r2SCAN+rVV10 gives Mn$_3$As$_2$ [#72] an effective hole mass m$_h$* along the direction of largest mass of 3.01 m₀, a splitting between the top two valence bands at the VBM of 0.17 eV, a smallest vertical gap to the next band up among states near the conduction band edge of 0.01 eV and a smallest energy separation to the next band among states near the valence band maximum of 0.01 eV. DFT (r2SCAN) predicts that hexagonal InGaO3 [P63/mmc] has an effective hole mass m$_h$* along the direction of largest mass of 4.09 m₀, a splitting between the top two valence bands at the VBM of 0.30 eV, a smallest direct gap between the first and second conduction bands near the band edge of 1.92 eV and a smallest energy separation to the next band among states near the valence band maximum of 0.02 eV. DFT (r2SCAN) predicts that calcite-type indium borate has an effective hole mass m$_h$* along the direction of largest mass of 4.34 m₀, a m*$_{DOS}$,h of 7.07 m₀, a splitting between the top two valence bands at the VBM of 0.58 eV and a smallest energy separation to the next band among states near the valence band maximum of 0.14 eV. DFT (r2SCAN) gives thallium antimony sulfide (TlSbS$_2$) [#166] an effective hole mass m$_h$* along the direction of largest mass of 0.338 m₀, a splitting between the top two valence bands at the VBM of 2.13 eV and a max(m$_e$*, m$_h$*) over all directions of 0.34 m₀. DFT (r2SCAN) predicts that thallium bismuth sulfide (TlBiS$_2$) [#166] has an effective hole mass m$_h$* along the direction of largest mass of 0.41 m₀, a splitting between the top two valence bands at the VBM of 1.65 eV, a smallest vertical gap to the next band up among states near the conduction band edge of 1.35 eV, a smallest energy separation to the next band among states near the valence band maximum of 1.54 eV, a splitting between the spin-up and spin-down conduction band minima of 0.00 eV and an energy separation between the VBM and the opposite-spin valence band edge of 0.00 eV. r2SCAN+rVV10 gives Mg$_5$SiSb$_2$ [#166] an effective hole mass m$_h$* along the direction of largest mass of 1.09 m₀, a splitting between the top two valence bands at the VBM of 0.25 eV, a smallest vertical gap to the next band up among states near the conduction band edge of 0.17 eV, a smallest energy separation to the next band among states near the valence band maximum of 0.16 eV and an electron Fermi surface complexity factor of 3.6. r2SCAN+rVV10 predicts that BaPb$_3$Se$_4$ [#221] has an effective hole mass m$_h$* along the direction of largest mass of 0.21 m₀, a splitting between the top two valence bands at the VBM of 0.00 eV, a smallest vertical gap to the next band up among states near the conduction band edge of 0.23 eV, a smallest energy separation to the next band among states near the valence band maximum of 0.00 eV and an averaged effective mass of the heavier carrier type (electron or hole) of 0.21 m₀. DFT (r2SCAN) predicts that LiMnP [#129] has an effective hole mass m$_h$* along the direction of largest mass of 17.15 m₀, a splitting between the top two valence bands at the VBM of 0.00 eV, a smallest vertical gap to the next band up among states near the conduction band edge of 0.00 eV and a smallest energy separation to the next band among states near the valence band maximum of 0.00 eV.